At the DFT-r2SCAN level, a nanosheet of PtZrTiS6 (+3% in-plane biaxial strain) shows an E_vac − E_VBM of 6.71 eV.
At the DFT-PBE level, a nanosheet of bismuth tellurochloride (uniaxial Δa/a_0 = +1.6%, with a the shortest lattice vector) (remark: doubtful) shows an E_vac − E_VBM of 5.83 eV.
According to PBE+D3(BJ), a nanosheet of Sb2SSeI2 (+1.5% in-plane biaxial strain) has an E_vac − E_VBM of 6.06 eV.
At the r²SCAN+rVV10 level, a nanosheet of H2FeO2 (+0.5% in-plane biaxial strain) shows an E_vac − E_VBM of 1.31 eV.
At the DFT-HSE06 level, a nanosheet of hafnium disulfide (keeping the HfSe2 lattice) shows an E_vac − E_VBM of 7.23 eV.
According to rev-vdW-DF2, a nanosheet of ordered Sn0.5Ge0.5Se0.5Te0.5 (uniaxially strained by +3% along a shortest lattice vector, transverse dimensions unchanged) (remark: doubtful) has an E_vac − E_VBM of 5.08 eV.
According to DFT-HSE06, a nanosheet of GeInSbTe4 (remark: doubtful) has an E_vac − E_VBM of 5.60 eV.
At the DFT-PBE level, a sheet of PtTe2 (+2.25% uniaxial strain along a shortest lattice vector) shows an E_vac − E_VBM of 4.77 eV.
At the HSE06@PBE level, a nanosheet of ordered Hf0.5Zr0.5Si0.5Ge0.5Te4 (uniaxial Δa/a_0 = +1%, with a the shortest lattice vector) shows an E_vac − E_VBM of 5.10 eV.
At the DFT-PBEsol level, a nanosheet of Ba3ICl5 (remark: doubtful) shows an E_vac − E_VBM of 7.12 eV.
At the DFT (LDA) level, a sheet of GeGaSbTe4 (remark: doubtful) shows an E_vac − E_VBM of 5.24 eV.
According to WC, a sheet of SnO (+2.4% biaxial strain in its plane) has an E_vac − E_VBM of 5.16 eV.
According to DFT-r2SCAN, a sheet of ZrSSe (remark: doubtful) has an E_vac − E_VBM of 6.20 eV.
According to PW91, a nanosheet of ordered Sn0.5Ge0.5Bi2Te4 has an E_vac − E_VBM of 4.94 eV.
At the DFT-PBE level, a nanosheet of MgSnBr6 shows an E_vac − E_VBM of 7.32 eV.
At the HSE06@PBE level, a sheet of PbCl2 (on the lattice of PbBr2) shows an E_vac − E_VBM of 8.03 eV.
According to DFT-r2SCAN, a sheet of SnSe2 has an E_vac − E_VBM of 6.36 eV.
According to HSE06@PBE, a sheet of Mo2S3Se (-2.4% biaxial strain in its plane) (remark: doubtful) has an E_vac − E_VBM of 6.00 eV.
At the DFT-PBE level, a nanosheet of BiSbSe3 (remark: doubtful) shows an E_vac − E_VBM of 5.73 eV.
At the DFT-PBE level, a nanosheet of Sn2PtS4Se2 (-1.6% in-plane biaxial strain) shows an E_vac − E_VBM of 6.15 eV.
At the DFT-PBE level, a nanosheet of ordered W0.5Mo0.5O3 (-1% in-plane uniaxial strain perpendicular to the shortest lattice vector) (remark: doubtful) shows an E_vac − E_VBM of 8.68 eV.
At the RPBE level, a nanosheet of ScInS3 (remark: doubtful) shows an E_vac − E_VBM of 5.34 eV.
According to HSE06@PBE, a sheet of Ge2NCl has an E_vac − E_VBM of 4.98 eV.
At the DFT-HSE06 level, a nanosheet of GeCrTe3 (+3.6% in-plane biaxial strain) shows an E_vac − E_VBM of 5.76 eV.